First-principles data

Q: What does DFT (PBEsol) give for BaSrZnAl in R3m?
A: The lowest ω_opt(Γ) (< 0 if imaginary) is 54.71 1/cm, the phonon-limited in-plane resistivity ρab at 300 K is 99.46 μΩ cm, the phonon-limited resistivity along the c axis at 300 K is 228.8 μΩ cm, the electron-phonon mass enhancement parameter λ is 0.648 and the conduction-electron mean free path at 300 K is 2.167 nm.

Task: estimate the r2SCAN meta-GGA result for Ba8P4SO in C2/m (remark: doubtful: the cell and its end members may not have kept one structure).
Answer: mixing energy relative to Ba4P2O and Ba4P2S in the Cmce structure 6.843 meV/atom

Q: What does r2SCAN meta-GGA give for Ag3Al2GaS6 in P31m (remark: doubtful)?
A: The hole effective mass mh* harmonically averaged over directions is 0.667 m₀.

Task: estimate the DD-RSH-CAM result for MgInAlSe4 in I-4 (biaxially strained by +0.5% in the (110) plane).
Answer: calculated minimum direct energy gap 3.353 eV

Q: What does mBEEF give for magnesium hexafluorostannate (MgSnF6) in Fm-3m?
A: The average volume per atom is 15 Å³ per atom.

Q: What does HISS give for BaCaLaNbO6 in I-4 (remark: doubtful: it includes the strain energy of another functional's geometry)?
A: The mixing energy relative to Ba2LaNbO6 and Ca2LaNbO6 in the I4/m structure is -5.409 meV/atom.

Q: What does HSE06 hybrid DFT give for Ac2Se2Te in P-3m1?
A: The calculated E_gap is 2.6 eV.

Task: estimate the HSE06 hybrid DFT result for KBeAs in P-6m2.
Answer: calculated minimum direct energy gap 1.774 eV, hole effective mass mh* harmonically averaged over directions 0.367 m₀, Hill shear modulus 32.13 GPa, Hill-averaged Young's modulus 77.04 GPa, C11 128.0 GPa and C12 28.38 GPa

Q: What does HSE06 hybrid DFT give for In5ScN6 in P31m?
A: The average volume per atom is 15 Å³ per atom.

Task: estimate the r2SCAN meta-GGA result for VCr2Rh9 in P-3m1.
Answer: formation energy from the elements -0.2 eV atom⁻¹

Q: What does SevenNet-l3i5 (machine-learned potential) give for Ti3Ag5 in Amm2?
A: The highest Γ-point phonon frequency of the simulation cell is 198.8 1/cm and the mixing energy relative to Ti and Ag in the P63/mmc structure is 69.48 meV/atom.

Task: estimate the DFT (PBEsol) result for AuInGe2O6 in R3.
Answer: lowest ω_opt(Γ) (< 0 if imaginary) 89.37 1/cm

Task: estimate the DFT (PBEsol) result for Ta2CrIr in P4/mmm (biaxially strained by -3.6% in the (001) plane) (remark: without LO-TO splitting).
Answer: ω_max(Γ) 277 1/cm

Q: What does DFT (PBEsol) give for BeZn3O4 in P-4m2?
A: The lowest ω_opt(Γ) (< 0 if imaginary) is 94.25 1/cm.

Task: estimate the HSE06 hybrid DFT result for AgAl2Te3I in Cm.
Answer: calculated minimum direct energy gap 2.086 eV

Task: estimate the r2SCAN meta-GGA result for RuCu3 in P-6m2.
Answer: ρλ product along [001] 12.50 10⁻¹⁶ Ω m²

Task: estimate the v2-sregTM result for silver zinc phosphate (AgZnPO4) in I-4.
Answer: calculated minimum direct energy gap 2.414 eV

Q: What does HISS give for Ta2MoN3 in R32 (uniaxial [0001] strain of +2%, laterally clamped)?
A: The density of electronic states g(E) within roughly 0.2 eV on either side of the Fermi level is 0.318 states/eV per atom, the strain energy is 11.21 meV/atom and the uniaxial stress (tension positive) is 16.89 GPa.

Q: What does HISS give for TiVBr6 in P-31m (in the unit cell of HfVBr6)?
A: The total magnetic moment per atom is 0.0 μB/atom.

Q: What does DFT (PBEsol) give for CdHgZn4S2Te4 in C222?
A: The hole effective mass mh* harmonically averaged over directions is 0.134 m₀, the Hill shear modulus is 20.71 GPa, the Hill-averaged Young's modulus is 55.05 GPa, the highest Γ-point phonon frequency of the simulation cell is 253.3 1/cm, the mixing energy relative to CdZn2STe2 and HgZn2STe2 in the I-4m2 structure is 0.004 meV/atom and the ν (Hill average) is 0.329.

Q: What does DFT-LDA give for La2PSb in P4/mmm?
A: The formation energy from the elements is -1.3 eV atom⁻¹.

Task: estimate the BEEF-vdW result for TiWSSe3 in P3m1.
Answer: formation energy from the elements -0.7 eV atom⁻¹

Task: estimate the MACE-MPA-0 (machine-learned potential) result for Sc2Rh2Zn in Immm (remark: without LO-TO splitting).
Answer: ω_max(Γ) 242 1/cm

Q: What does PET-MAD-S 1.6 (machine-learned potential) give for Hf4AuGaN2 in P-6m2?
A: The formation energy from the elements is -1.2 eV atom⁻¹.

Q: What does r2SCAN meta-GGA give for Zr3Ti3Ge2As in P-62m (biaxially strained by +1% in the (0001) plane) (remark: without LO-TO splitting)?
A: The ω_max(Γ) is 307 1/cm.

Q: What does r2SCAN meta-GGA give for potassium lanthanum sulfide (KLaS2) in R-3m?
A: The highest Γ-point phonon frequency of the simulation cell is 247.8 1/cm.

Task: estimate the DFT (PBEsol) result for Ti2ZnGe in I4/mmm.
Answer: formation energy from the elements -0.5 eV atom⁻¹

Q: What does HISS give for ZrTaRu2 in Fm-3m?
A: The C44 is 102.9 GPa, the ν (Hill average) is 0.308, the vL (polycrystal) is 5.708 km/s, the transverse elastic wave velocity in the polycrystal is 3.006 km/s and the θD from elastic constants is 395.8 K.

Task: estimate the r2SCAN meta-GGA result for Ba2SrMnReO8 in R3m.
Answer: D_calc 5.888 g cm⁻³, average nearest-neighbor distance 1.942 angstrom, lattice constant a 5.814 angstrom, c-axis length 21.14 angstrom, average bond length from Mn to its 4 closest atoms 1.729 angstrom and average bond length from Re to its 4 closest atoms 1.809 angstrom

Q: What does PBE0 give for BeZn2SeTe2 in P63mc (in the unit cell of BeZn2STe2)?
A: The calculated minimum direct energy gap is 2.563 eV.

Q: What does r2SCAN meta-GGA give for Au4SnPbSb4 in C2/m?
A: The density of electronic states g(E) within roughly 0.4 eV on either side of the Fermi level is 0.444 states/eV per atom and the highest Γ-point phonon frequency of the simulation cell is 124.4 1/cm.

Task: estimate the DFT (PBEsol) result for Pb2Zn2Se3Te in Cm.
Answer: lowest ω_opt(Γ) (< 0 if imaginary) 32.45 1/cm